Calculated properties

We ran vdW-DF3-opt2 on MgZn₂F₆(10-10) surface (P-31m) (13.3 Å thin film) and found that its electron affinity is 3.79 eV.
We ran HISS on the (100) surface of Ga4GeSb2Te (I-42m) (9.0 Å film) and found that its electron affinity is 4.09 eV.
When Al₂Si₂O₇(010) surface (C2/m) (8.1 Å thin film) is calculated with LDA, the electron affinity is 3.26 eV.
We ran EV93 on HgZn₃SSe₃(010) surface (Cm) (8.0 Å thin film) and found that its electron affinity is 3.57 eV.
We ran vdW-DF3-opt1 on the (11-20) surface of LaAuZnAs2 (P3m1) (4.3 Å film) and found that its electron affinity is 3.18 eV.
We ran HSE06 on CsAlTe₂(100) surface (C2/c) (11.1 Å thin film) and found that its electron affinity is 2.48 eV.
When TaOsSb(110) surface (F-43m) (8.7 Å thin film) is calculated with HSE06, the electron affinity is 4.09 eV.
We ran r2SCAN on the (100) surface of Bi2O2Se (C2/c) (12.4 Å film) and found that its electron affinity is 2.81 eV.
When BaCaCdPAs(010) surface (Cmc2₁) (8.6 Å thin film) is calculated with vdW-DF, the electron affinity is 1.24 eV.
When Cu₂FeSnS₄(100) surface (I-42m) (10.8 Å thin film) is calculated with HSE06 (remark: not the ground state; doubtful), the electron affinity is 5.49 eV.
We ran PBEsol on a (100) film of Na4InBr5 (about 14 Å thick ({310} on the underlying cubic axes), with Li for the outermost Na) and found that its electron affinity is 2.20 eV.
When an Al_B center in a sheet of AgBSe₂ (1-in-8 replacement) is calculated with HISS (remark: doubtful), the electron affinity is 3.54 eV.
When TiRuO₃(100) surface (P2₁/m) (10.4 Å thin film) is calculated with r2SCAN, the electron affinity is 5.43 eV.
We ran r2SCAN+D3(BJ)-ATM on the (11-20) surface of YAlCO (R-3m) (8.6 Å film) and found that its electron affinity is 2.30 eV.
When an isolated sheet of NbMo₂Se₆ is calculated with HSE06, the electron affinity is 5.18 eV.
We ran r2SCAN+D3(BJ)-ATM on the (100) surface of NaAg2AsO4 (I-42m) (12.3 Å film) and found that its electron affinity is 5.16 eV.
When Pb₃CdSSe₃(010) surface (Cm) (6.3 Å thin film) is calculated with HISS, the electron affinity is 4.09 eV.
When FrLuS₂(11-20) surface (R-3m) (6.0 Å thin film) is calculated with PBEsol, the electron affinity is 2.16 eV.
We ran LDA on MgSiPAs(010) surface (Cc) (8.3 Å thin film) and found that its electron affinity is 4.48 eV.
When the (001) surface of CsAu2F7 (C2/c) (6.3 Å film) is calculated with PBEsol, the electron affinity is 5.62 eV.
When a sheet of Nb2Sn3S6Se4 (Cm) (2 layers) is calculated with HISS (remark: doubtful), the electron affinity is 5.40 eV.
When Fr₄RbBr₅(010) surface (Immm) (10.9 Å thin film) is calculated with HSE06, the electron affinity is 1.39 eV.
When NaGeP(11-20) surface (P6₃mc) (5.4 Å thin film) is calculated with r2SCAN, the electron affinity is 2.89 eV.
We ran SCAN+rVV10 on AlBN₂(11-20) surface (R3m) (8.5 Å thin film) and found that its electron affinity is 2.33 eV.
We ran HISS on the (11-20) surface of LaPbSbO6 (P312) (5.5 Å film) and found that its electron affinity is 4.54 eV.
When the (010) surface of Mg3SSe2 (Cc) (6.2 Å film) is calculated with PBEsol, the electron affinity is 3.24 eV.
When the (11-20) surface of LaTlSSe (R3m) (8.6 Å film) is calculated with N12-SX, the electron affinity is 1.96 eV.
We ran vdW-DF2 on Cs₂PdTeO₆(11-20) surface (P-3m1) (12.8 Å thin film) and found that its electron affinity is 4.39 eV.
When Y₂NiZnO₆(11-20) surface (R-3) (8.1 Å thin film) is calculated with vdW-DF2, the electron affinity is 6.16 eV.
We ran r2SCAN on the (11-20) surface of TlAsF6 (R-3) (11.3 Å film) and found that its electron affinity is 3.74 eV.
We ran HSE12s on cubic Cs₂HfBr₆(111) surface (18.7 Å thin film) and found that its electron affinity is 2.54 eV.
We ran HSEsol on a (110) surface slab of SrTcO₃ (around 10 Å in thickness, indices relative to the ordered structure's axes) and found that its electron affinity is 2.85 eV.